Compound, Case, Functional, Remark, Result
low-density a-InGaZnO₄ (ρ = 5.53 g/cm³), "Zn atom (bonded to 4 O at 1.91 to 2.02 Å), defect-free, quenched sample 8", LAK on r²SCAN geometries, such values missed their lab check; a learned potential made the glass, QCC C_Q for Zn-67 21.5 MHz
a-SiO₂ with a surface OH coverage of 4.1 per nm², "reaction [C6H4N3]* + Hf(NMe2)4 → NMe2* + [C6H4N3]Hf(NMe2)3 (Hf(NMe2)4 = tetrakis(dimethylamido)hafnium) at a full inhibitor layer of benzotriazole (bound by benzotriazole + OH* → C6H4N3* + H2O; 2.1 per nm²), 1.45 nm² cell", ωB97M-V//r²SCAN+rVV10, not checked against measurements; one patch of a glass that a learned potential made; the slab has a lower form, "final-state energy with products adsorbed, relative to reactants at infinite separation -1.91 eV; reaction energy including product desorption, relative to the separated reactants -0.53 eV"